Computed values

With SevenNet-0 (machine-learned potential), we obtain for Sc3Ru2Co [Cmmm] a heat of formation of -0.53 eV/atom. With PBEsol, we obtain for KNaPdAs2 [Cmcm, orthorhombic] a heat of formation of -0.47 eV/atom. Calculations on La2Ni2O5 [P4_2/m, tetragonal] with PBEsol yield a heat of formation of -2.34 eV/atom. Calculations on Mg6InAl [P4/mmm, tetragonal] with WC (remark: doubtful: it includes the strain energy of another functional's geometry) yield a heat of formation of -0.05 eV/atom. Calculations on Ba4SnPbBi5 [Pm, monoclinic] with r2SCAN yield a heat of formation of -0.79 eV/atom. With r2SCAN, we obtain for In4GaAsSb4 [R3m, rhombohedral] a heat of formation of -0.25 eV/atom. With PET-OMat-S (machine-learned potential), we obtain for Ga2ScIn3N6 [P1, triclinic] a heat of formation of -0.39 eV/atom. With OFR2, we obtain for GaAlBAs3 [Imm2, orthorhombic] (remark: doubtful: it includes the strain energy of another functional's geometry) a heat of formation of -0.18 eV/atom. With PBEsol, we obtain for Cd3ZnO4 [Cmmm, orthorhombic] a heat of formation of -1.11 eV/atom. Calculations on BaVRuO6 [P312] with r2SCAN (remark: not the ground state) yield a heat of formation of -2.18 eV/atom. With TM, we obtain for an isolated sheet of ThOHCl [R-3m, rhombohedral] (1 ML) (remark: doubtful: it includes the strain energy of another functional's geometry) a heat of formation of -2.45 eV/atom. With mBEEF, we obtain for YCo2Zn [R3m] (remark: doubtful: it includes the strain energy of another functional's geometry) a heat of formation of -0.21 eV/atom. Calculations on Ca4Pt4SiGe3 [R3] with r2SCAN yield a heat of formation of -0.98 eV/atom. Calculations on Ag4SnSb [P4/mmm, tetragonal] with HSE06 (remark: doubtful: it includes the strain energy of another functional's geometry) yield a heat of formation of 0.05 eV/atom. With PET-MAD-S 1.6 (machine-learned potential), we obtain for BaScAs [P4/nmm] a heat of formation of -1.08 eV/atom. Calculations on SrGaBi [Pnma, orthorhombic] with r2SCAN+SOC yield a heat of formation of -0.66 eV/atom.